formula & system & method & remark & enthalpy relative to the separated reactants at 298 K [kJ/mol] \\
\hline
the reactant complex of the gas-phase addition RuOF4 + CH3OH → Ru(CH3O)(OH)F4 & singlet & r2SCAN-D4//ωB97X-D3(BJ) & not checked against measurements & -55.6 \\
reactant complex of the gas-phase protolysis Pt(acac)2 + HCOOH → Pt(HCOO)(acac) + Hacac & singlet; Hacac: acetylacetone (enol), acac: acetylacetonate & ωB97M-V//ωB97X-D3(BJ) & not checked against measurements & -37.2 \\
entrance-channel complex of the gas-phase MoO2I2 + NH3 → MoO(NH2)(OH)I2 addition & total electron spin 0 & ωB97M-V//ωB97X-D3(BJ) & not checked against measurements & -65.0 \\
reactant complex of the gas-phase ligand exchange Ir(C2H4)2Cp + Al(CH3)3 → Ir(C2H4)2(CH3) + Al(CH3)2Cp & total electron spin 0 & r2SCAN-D4//ωB97X-D3(BJ) & not checked against measurements & -46.2 \\
pre-reaction complex of the gas-phase silylation CoCl2 + SiH4 → Co(SiH3)Cl + HCl & quartet state & PW6B95-D3(BJ)//ωB97X-D3(BJ) & not checked against measurements & -28.1 \\
the product complex of the gas-phase silylation Pt(acac)2 + SiH4 → Pt(SiH3)(acac) + Hacac & singlet; Hacac: acetylacetone (enol), acac: acetylacetonate & r2SCAN-D4//ωB97X-D3(BJ) & not checked against measurements & -18.5 \\
product complex of the gas-phase protolysis Rh(CH2CHCH2)3 + CH3CH(CH3)OH → Rh(CH3CH(CH3)O)(CH2CHCH2)2 + CH3CHCH2 & total electron spin 0 & ωB97M-V//ωB97X-D3(BJ) & not checked against measurements & 6.4 \\
reactant complex of the gas-phase reaction HfCp2Cl2 + C6H5OH → Hf(OC6H5)Cp2Cl + HCl & singlet; second reactant: a molecular model of a phenolic hydroxyl; surface modeled: an oxidised carbon mask, or a resist & PBE0-D3(BJ)//ωB97X-D3(BJ) & not checked against measurements & -35.3 \\
SiCl(CH3)3···HOSiH2OSiH2OH reactant complex on the gas-phase pathway to Si(CH3)3(OSiH2OSiH2OH) + HCl & singlet; second reactant: a molecular model of a pair of neighbouring silanols; surface modeled: silica & r2SCAN-D4//ωB97X-D3(BJ) & not checked against measurements & -28.5 \\
reactant complex of the gas-phase protolysis Ru(EtCp)(dmpd) + HCl → Ru(dmpd)Cl + EtCpH & singlet; EtCpH: 1-ethylcyclopentadiene, dmpd: 2,4-dimethylpentadienyl & r2SCAN-D4//ωB97X-D3(BJ) & not checked against measurements & -34.1 \\
reactant complex of the gas-phase abstraction Al(CH3CH(CH3)O)(CH3)2 + OH → Al(CH3CH(CH3)O)(CH2)(CH3) + H2O & doublet state & ωB97M-V//ωB97X-D3(BJ) & not checked against measurements & -212.6 \\
product complex of the gas-phase reaction Al(CH3CH(CH3)O)(CH3)2 + HOSiH2OSiH2OH → Al(OSiH2OSiH2OH)(CH3)2 + CH3CH(CH3)OH & singlet; path: proton relay through the neighboring OH; second reactant: a molecular model of a pair of neighbouring silanols; surface modeled: silica & PW6B95-D3(BJ)//ωB97X-D3(BJ) & not checked against measurements & -156.5 \\
product complex of the gas-phase silylation Pt(CH3)3Cp + SiH4 → Pt(SiH3)(CH3)3 + CpH & total electron spin 0 & PW6B95-D3(BJ)//ωB97X-D3(BJ) & not checked against measurements & -11.6 \\
reactant complex of the gas-phase protolysis WOCl4 + (CH3)2NNH2 → WO(CH3N(CH3)NH)Cl3 + HCl & total electron spin 0 & PBE0-D3(BJ)//ωB97X-D3(BJ) & not checked against measurements & -89.1 \\
the product complex of the gas-phase oxygen transfer Ir(EtCp) + N2O → IrO(EtCp) + N2 & triplet & r2SCAN-D4//ωB97X-D3(BJ) & not checked against measurements; strong spin-orbit coupling is left out & -369.3 \\
reactant-side complex (gas-phase protolysis, TaF5 + HCl → TaClF4 + HF) & total electron spin 0 & r2SCAN-D4//ωB97X-D3(BJ) & not checked against measurements & -26.5 \\
product-complex minimum on the gas-phase potential energy surface for WF6 + HOSiH2OSiH2OH → W(OSiH2OSiH2OH)F5 + HF & singlet; second reactant: a molecular model of a pair of neighbouring silanols; surface modeled: silica & r2SCAN-D4//ωB97X-D3(BJ) & not checked against measurements & -49.4 \\
reactant complex of the gas-phase ligand exchange RhCp(CO)2 + Al(CH3)3 → Rh(CH3)(CO)2 + Al(CH3)2Cp & total electron spin 0 & ωB97M-V//ωB97X-D3(BJ) & not checked against measurements & -55.8 \\
reactant complex of the gas-phase ligand exchange AlH(CH3)2 + AlH3 → AlH2(CH3) + AlH2(CH3) & total electron spin 0 & PBE0-D3(BJ)//ωB97X-D3(BJ) & not checked against measurements & -154.8 \\
product complex of the gas-phase oxygen transfer RhCl(CO) + N2O → RhOCl(CO) + N2 & in the S = 1 spin state & ωB97M-V//ωB97X-D3(BJ) & not checked against measurements & -163.7 \\
reactant adduct in the vapor-phase ligand-exchange step Ni(CH2CHCH2)2 + AlCl3 → Ni(CH2CHCH2)Cl + Al(CH2CHCH2)Cl2 & total electron spin 0 & ωB97M-V//ωB97X-D3(BJ) & not checked against measurements & -74.3 \\
intermediate of the gas-phase ligand exchange Cu(Me-amd) + Al(CH3)3 → Cu(CH3) + Al(Me-amd)(CH3)2 & singlet, with both the old and the new bonds; Me-amd: N,N'-dimethylacetamidinate & r2SCAN-D4//ωB97X-D3(BJ) & not checked against measurements & -272.2 \\
the reactant complex of the gas-phase reaction Mo(CO)5 + Si(NH2)4 → MoH(NHSi(NH2)3)(CO)5 & singlet; second reactant: a molecular model of an amino group; surface modeled: silicon nitride & PW6B95-D3(BJ)//ωB97X-D3(BJ) & not checked against measurements & -125.7 \\
reactant complex of the gas-phase reaction HfCp2Cl2 + Si(O)(OSiH3)2 → Hf(OSi(OSiH3)2(cyclo[CHCHCHCHCH]))CpCl2 & singlet; second reactant: a molecular model of a silanone, which is an Si=O; surface modeled: silica & PBE0-D3(BJ)//ωB97X-D3(BJ) & not checked against measurements & -81.4 \\
the reactant complex of the gas-phase oxidative addition Co(CO)3 + HI → CoHI(CO)3 & doublet & PW6B95-D3(BJ)//ωB97X-D3(BJ) & not checked against measurements & -31.4 \\
the reactant complex of the gas-phase protolysis TaCl5 + N2H4 → Ta(NH2NH)Cl4 + HCl & singlet & ωB97M-V//ωB97X-D3(BJ) & not checked against measurements & -126.5 \\
reactant complex of the gas-phase reaction Ru(chd)(CO)2 + SiH3OH → RuH(OSiH3)(chd)(CO)2 & singlet; second reactant: a molecular model of a lone silanol, in its smallest model; surface modeled: silica; chd: 1,3-cyclohexadiene & PW6B95-D3(BJ)//ωB97X-D3(BJ) & not checked against measurements & -103.2 \\
an intermediate of the gas-phase protolysis PtCl2(CO)2 + CH3OH → Pt(CH3O)Cl(CO)2 + HCl & singlet, whose only reacting bonds are the old H-O and the new Pt-O & PBE0-D3(BJ)//ωB97X-D3(BJ) & not checked against measurements & 68.0 \\
an intermediate of the gas-phase ligand exchange Ni(CH2CHCH2)Cp + Al(CH3)2Cl → NiCpCl + Al(CH2CHCH2)(CH3)2 & singlet, with both the old and the new bonds & r2SCAN-D4//ωB97X-D3(BJ) & not checked against measurements; spin-contaminated & -24.9 \\
intermediate in the gas-phase formation of TaHBr4 and BH2Br from TaBr5 and BH3 via ligand exchange & spin multiplicity 1, containing both the breaking and the forming bonds & ωB97M-V//ωB97X-D3(BJ) & not checked against measurements & -75.5 \\
reactant complex of the gas-phase reaction Hf(N(CH3)2)4 + cyclo[NHSiH2NHSiH2] → Hf(NHSiH2NHSiH2N(CH3)2)(N(CH3)2)3 & singlet; second reactant: a molecular model of a silazane ring of two Si; surface modeled: silicon nitride & r2SCAN-D4//ωB97X-D3(BJ) & not checked against measurements; a structure keeps a stray imaginary mode & -63.0 \\
intermediate of the gas-phase silylation Rh(cod)Cp + SiH4 → Rh(SiH3)(cod) + CpH & singlet, whose only reacting bonds are the old Rh-C and the new Rh-Si; cod: 1,5-cyclooctadiene & r2SCAN-D4//ωB97X-D3(BJ) & not checked against measurements & 64.2 \\